1. Ru5Zr2MgB2 [#127]: r2SCAN reflectance dip wavelength 550 nm, R at the reflectance dip 46 %
2. Ni2YCaGe4 [#38]: r2SCAN reflectance dip wavelength 460 nm, R at the reflectance dip 41 %
3. Ti6Si2P [#189]: r2SCAN reflectance dip wavelength 510 nm, R at the reflectance dip 41 %
4. In5RhHf [#123]: r2SCAN reflectance dip wavelength 520 nm, R at the reflectance dip 51 %
5. InTi5 [#189]: r2SCAN reflectance dip wavelength 410 nm, R at the reflectance dip 51 %
6. chromium phosphide (CrP) [#194]: r2SCAN reflectance dip wavelength 400 nm, R at the reflectance dip 39 %
7. InMgBa3 [#63]: r2SCAN reflectance dip wavelength 620 nm, R at the reflectance dip 50 %
8. Rh4ScLa2P3 [#115]: r2SCAN reflectance dip wavelength 520 nm, R at the reflectance dip 43 %
9. Pd3Al7 [Im-3m]: r2SCAN reflectance dip wavelength 480 nm, R at the reflectance dip 53 %
10. AlIr2Zr2 [#71]: r2SCAN reflectance dip wavelength 550 nm, R at the reflectance dip 40 %
11. PtY8Te4S3 [#166]: r²SCAN+rVV10 reflectance dip wavelength 410 nm, R at the reflectance dip 24 %
12. Al4InAg3Ca2 [#115]: r2SCAN reflectance dip wavelength 450 nm, R at the reflectance dip 48 %
13. GaCoFe2N [#123]: r2SCAN reflectance dip wavelength 500 nm, R at the reflectance dip 44 %
14. SnYSe [#139]: r²SCAN+rVV10 reflectance dip wavelength 560 nm, R at the reflectance dip 33 %
15. BiCoLa4 [#12]: r2SCAN reflectance dip wavelength 480 nm, R at the reflectance dip 48 %
16. L12 AlCu3: r2SCAN reflectance dip wavelength 560 nm, R at the reflectance dip 31 %
17. CaLa3Pt3 [R-3]: r2SCAN reflectance dip wavelength 520 nm, R at the reflectance dip 28 %
18. HfRh2Sn2 [Pmmn]: r2SCAN reflectance dip wavelength 520 nm, R at the reflectance dip 41 %
19. Bi2Sr6ON [#225]: r²SCAN+rVV10 reflectance dip wavelength 740 nm, R at the reflectance dip 9 %
20. MgSc2La [#99]: r2SCAN reflectance dip wavelength 540 nm, R at the reflectance dip 58 %
21. Ca2AgGa3 [Fmmm]: r2SCAN reflectance dip wavelength 430 nm, R at the reflectance dip 44 %
22. Ga2Ir2Ta2Zr [#166]: r2SCAN reflectance dip wavelength 690 nm, R at the reflectance dip 42 %
23. LaC2 [C2/c]: r2SCAN reflectance dip wavelength 440 nm, R at the reflectance dip 6 %
24. GaCo2Sc [#225]: r2SCAN reflectance dip wavelength 700 nm, R at the reflectance dip 48 %
25. Sn2PSe [#166]: r2SCAN reflectance dip wavelength 410 nm, R at the reflectance dip 64 %
26. Ti5H6 [#71]: r2SCAN reflectance dip wavelength 480 nm, R at the reflectance dip 49 %
27. In2Mg2Ca [#139]: r2SCAN reflectance dip wavelength 490 nm, R at the reflectance dip 49 %
28. BaSrPt2Ga2 [P-3m1]: r2SCAN reflectance dip wavelength 400 nm, R at the reflectance dip 32 %
29. Y6PTe3S2 [C2/m]: r²SCAN+rVV10 reflectance dip wavelength 430 nm, R at the reflectance dip 22 %
30. ScPd3Ga2 [P63/mmc]: r2SCAN reflectance dip wavelength 570 nm, R at the reflectance dip 35 %
31. Tl3HgSr4 [#139]: r2SCAN reflectance dip wavelength 540 nm, R at the reflectance dip 54 %
32. Hf2Ga3Al3 [Pmmm]: r2SCAN reflectance dip wavelength 520 nm, R at the reflectance dip 48 %